Calculated properties

We ran DFT-PBE on Hf3Al3C5 (P63/mmc, #194) ((0001) biaxial strain, ε = +1%) and found that its density of states within about 0.4 eV of the Fermi level is 0.085 states/eV per atom, its energy relative to the unstrained cell is 3.638 meV/atom and its mean in-plane stress, positive in tension is 4.824 GPa.

We ran DFT (LDA) on VW2N3 (R32) (+2.4% biaxial strain in the (0001) plane, other dimensions held) and found that its density of states within about 0.4 eV of the Fermi level is 0.525 states/eV per atom, its energy relative to the unstrained cell is 29.11 meV/atom and its mean in-plane stress, positive in tension is 19.76 GPa.

We ran DFT-PBE on WAl4 (Cm) (-0.5% biaxial strain in the (010) plane) (remark: doubtful) and found that its density of states within about 0.4 eV of the Fermi level is 0.283 states/eV per atom.

When Ga2B4N5As (P3m1, #156) (at 1.5 GPa) is calculated with SCAN, the density of states within about 0.4 eV of the Fermi level is 0.179 states/eV per atom.

We ran DFT-PBE on CoCu5Sn6 (P-3m1, #164) and found that its density of states within about 0.4 eV of the Fermi level is 0.458 states/eV per atom.

We ran DFT-r2SCAN on Ta5NbN6 (Cm) (+3% uniaxial strain along [100]) (remark: doubtful) and found that its density of states within about 0.4 eV of the Fermi level is 0.107 states/eV per atom.

When WTeReSe9 (P3m1) is calculated with DFT-r2SCAN, the density of states within about 0.4 eV of the Fermi level is 0.422 states/eV per atom.

We ran DFT-PBE on In3Cu5O4 (Cm, #8) (at 3 GPa) (remark: doubtful) and found that its density of states within about 0.4 eV of the Fermi level is 0.191 states/eV per atom.

When ferberite (FeWO4) (P2/c) (no spin) is calculated with DFT-PBEsol (remark: doubtful: the average over energy may be far from the value at the Fermi level itself, and can even change the other way), the density of states within about 0.4 eV of the Fermi level is 0.638 states/eV per atom.

When MoSiC2 (P63mc) (P3m1 order with 50% unlike pairs) is calculated with DFT-PBEsol, the density of states within about 0.4 eV of the Fermi level is 0.502 states/eV per atom.

When Ga5AlN4P2 (P3m1, #156) ((0001) biaxial strain, ε = -4.5%) is calculated with PBE+D4, the density of states within about 0.4 eV of the Fermi level is 0.121 states/eV per atom.

We ran DFT-PBE on Ta3Nb3C2N4 (Pm, #6) ((010) biaxial strain, ε = -0.5%) and found that its density of states within about 0.4 eV of the Fermi level is 0.242 states/eV per atom, its energy relative to the unstrained cell is 1.221 meV/atom and its mean in-plane stress, positive in tension is -3.166 GPa.